{"compound": "cubic dysprosium digermanate", "method": "DFT-r2SCAN", "mass per unit volume [g cm⁻³]": 7.95, "ΔE vs. competing phases [meV/atom]": -49}
{"compound": "tetragonal ordered ZnGe0.5Si0.5As2", "space_group": "I-42m", "method": "r2SCAN+rVV10", "formation enthalpy [eV/atom]": -0.21}
{"compound": "cubic Hf2SiN4", "space_group": "Fd-3m", "method": "DFT-r2SCAN", "mass per unit volume [g cm⁻³]": 9.08, "ΔE vs. competing phases [meV/atom]": 257, "cohesive energy per atom [eV/atom]": 6.64, "Fermi-level density of states [per eV per atom]": 0.11}
{"compound": "tetragonal Li3Mn4As4", "space_group": "P-42m", "method": "DFT-r2SCAN", "maximum local magnetic moment [μB]": 3.93, "magnetization [T]": 0.00, "absolute spin polarisation at the Fermi level [%]": 0.00, "energy change from FM to the most stable non-FM ordering [meV per magnetic atom]": -307}
{"compound": "CuCdPt2O6", "space_group": "Cmmm", "method": "r2SCAN+rVV10", "bulk modulus B [GPa]": 214}
{"compound": "rhombohedral ordered Sn0.25Ge0.75Te", "space_group": "R3m", "method": "DFT-HSE06", "calculated smallest direct gap [eV]": 0.22}
{"compound": "rhombohedral BeZn3Al4Sb4Te4", "space_group": "R3m", "system": "wavelength: 248", "method": "DFT-HSE06", "refractive index n at 248 nm from the HSE06 band structure": 3.01, "double refraction at 248 nm calculated from HSE06 hybrid-functional bands": 0.023}
{"compound": "monoclinic yttrium orthoniobate", "space_group": "P2/c", "method": "DFT-r2SCAN", "shear modulus μ [GPa]": 70, "Young's modulus E [GPa]": 183}
{"compound": "KZnGa3P4", "space_group": "P3m1", "method": "DFT-PBEsol", "mass per unit volume [g cm⁻³]": 3.82, "ΔE vs. competing phases [meV/atom]": 35}
{"compound": "ScCuAl4", "space_group": "P4/mmm", "system": "(116) surface", "method": "DFT-r2SCAN", "E_vac − EF [eV]": 4.34}
{"compound": "(110) triclinic C10H17 surface", "space_group": "P-1", "method": "r2SCAN+rVV10", "surface energy per unit area [J m⁻²]": 0.10}
{"compound": "orthorhombic In(SeO3)Cl", "space_group": "Pnma", "method": "r2SCAN+rVV10", "bulk modulus B [GPa]": 45}
{"compound": "2H-silver nickel oxide", "space_group": "P63/mmc", "method": "DFT-r2SCAN", "formation enthalpy [eV/atom]": -0.81}
{"compound": "trigonal Cs2Sc(HPO3)2Cl", "space_group": "P-3", "method": "DFT-r2SCAN", "magnetic moment [μB/atom]": 0.00}
{"compound": "(100) tetragonal digallium pentatelluride surface", "space_group": "I4/m", "method": "r2SCAN+rVV10", "surface energy per unit area [J m⁻²]": 0.33}
{"compound": "orthorhombic BeTiBO4", "space_group": "Aea2", "method": "r2SCAN+U", "formation enthalpy [eV/atom]": -2.93}
{"compound": "rhombohedral Cu3CrS3", "space_group": "R-3", "method": "r2SCAN+rVV10", "bulk modulus B [GPa]": 97}
{"compound": "cubic Ta5Co24", "space_group": "I-43m", "method": "DFT-r2SCAN", "maximum local magnetic moment [μB]": 1.78, "magnetization [T]": 1.31, "absolute spin polarisation at the Fermi level [%]": 40, "energy change from FM to the most stable non-FM ordering [meV per magnetic atom]": 118}
{"compound": "monoclinic Bi2ZnO2F4", "space_group": "P21/c", "method": "DFT-HSE06", "calculated band gap Eg [eV]": 4.26}
{"compound": "orthorhombic CrAlB", "space_group": "Cmcm", "method": "DFT-r2SCAN", "formation enthalpy [eV/atom]": -0.33}
{"compound": "cubic Ca3NdO4", "space_group": "Pm-3m", "method": "DFT-r2SCAN", "remark": "4f moments left out", "magnetic moment [μB/atom]": 0.00}
{"compound": "(110) tetragonal KSnAsTe surface", "space_group": "P4/mbm", "method": "r2SCAN+rVV10", "remark": "may be polar", "surface energy per unit area [J m⁻²]": 0.66}
{"compound": "rhombohedral GdLu3O6", "space_group": "R3", "method": "DFT-HSE06", "remark": "the magnetic order is undecided", "magnetic moment [μB/atom]": 0.70}
{"compound": "hexagonal dilithium telluride", "space_group": "P63/mmc", "method": "r2SCAN+rVV10", "mass per unit volume [g cm⁻³]": 3.43, "ΔE vs. competing phases [meV/atom]": 111, "cohesive energy per atom [eV/atom]": 2.98, "experimental value": "Li2Te (Fm-3m): cohesive energy 2.97 eV per atom (heats of formation); Li2Te (fluorite, Fm-3m): density 3.39 g/cm³ (X-ray)"}